Calculated properties

compound, symmetry, case, method, remark, result
monoclinic Sr4Mg2Sb3As, #8, -, GGA-PBEsol, -, lowest zone-center optical phonon frequency (negative if imaginary) 56.22 cm-1
rhombohedral MgCd3S4 (magnesium cadmium sulfide), #160, -, HISS, -, volume 24.4 Å³ per atom
orthorhombic ZrTa2C (zirconium tantalum carbide), #65, -, HISS, -, lowest zone-center optical phonon frequency (negative if imaginary) 128.0 cm-1
cubic MgY3C (magnesium yttrium carbide), #221, uniaxial strain ε = +2% along [110], AM05, -, DOS within ~0.2 eV of E_F 1.361 states/eV per atom; strain energy E_s 2.353 meV per atom; uniaxial stress σ (positive in tension) 1.774 GPa
orthorhombic Ag2CdPbS2Se2, #42, -, PET-OMAD-S (machine-learned potential), -, lowest zone-center optical phonon frequency (negative if imaginary) 27.11 cm-1
tetragonal CaSn2S3 (calcium tin sulfide), #139, -, PET-OMAD-S (machine-learned potential), without LO-TO splitting, highest phonon wavenumber at q = 0 (without LO–TO splitting) 224 cm-1
In3GaS6, R3, -, r²SCAN+D3(BJ)-ATM, -, direction-averaged hole mass m_h (harmonic mean) 0.684 mₑ
AsO2, P21, -, r²SCAN+D3(BJ), -, first-shell ⟨d⟩ at the O site 1.695 angstrom
rhombohedral LuH2Cl, #166, at the lattice parameters of LuH2Br, DD-r²SCANH, -, calculated E_gap 3.44 eV
Sr2CaPbTe4, P2/m, +1.5% uniaxial strain along [001], GW (G₀W₀@r²SCAN), -, calculated E_gap 2.95 eV
SrInAlTe4, P4/nbm, -, r²SCAN+D3(BJ)-ATM, -, formation energy -0.96 eV atom⁻¹
monoclinic BiSbSe3, #11, -, CAM-B3LYP, -, calculated E_gap 3.32 eV
tetragonal YGa2AlN4 (yttrium gallium aluminum nitride), #82, at the lattice parameters of ScGa2AlN4, GGA-PBEsol, -, ε(0) 10.9
rhombohedral Ti4Rh intermetallic, #166, -, optB86b-vdW, -, formation energy -0.38 eV atom⁻¹
trigonal Al2WO6 (aluminum tungsten oxide), #162, (0001) in-plane biaxial strain of -3.6%, HSE, -, calculated E_g (direct) 4.503 eV
AuCuGa2Te3Se, Cm, -, PET-MAD-S 1.6+D3(BJ) (machine-learned potential), -, shear modulus (VRH average) 20.80 GPa; Hill-averaged Young's modulus 55.72 GPa; largest normal-mode wavenumber at the simulation cell's Brillouin-zone center 231.8 cm-1; AuCuGa2Te4–AuCuGa2Se4 mixing energy (I-42m endmembers as reference) 6.824 meV per atom; polycrystalline Poisson's ratio ν (Hill average) 0.340; polycrystalline longitudinal elastic wave velocity v_l 3.578 km/s
Fr2AuScBr2Cl4, I4/mmm, -, r²SCAN, -, "mean clamped-ion dielectric constant 3.388; n_avg (long-wavelength limit, mean over directions) 1.841; signed birefringence (n_ε − n_ω) 0.171"
tetragonal Cu2Co2PtNi intermetallic, #123, (001) in-plane biaxial strain of +0.5%, SevenNet-l3i5 (machine-learned potential), -, volume 12.2 Å³ per atom
rhombohedral Cd2HgZn2S5 (cadmium mercury zinc sulfide), #160, -, r²SCAN, -, formation energy -0.74 eV atom⁻¹
tetragonal lanthanum vanadate, #88, -, HSE, -, calculated E_g (direct) 4.915 eV
trigonal Ba2CoZnO2Se2, #156, -, r²SCAN, not the ground state, electron effective mass 2.30 mₑ
AlBAs2, P-4m2, -, HSE, -, calculated E_g (direct) 1.468 eV
triclinic YIn2ScO6 (yttrium indium scandium oxide), #1, -, SevenNet-0 (machine-learned potential), -, compression modulus 144 GPa
rhombohedral Mg4SiGe, #166, -, r²SCAN, -, compression modulus 58 GPa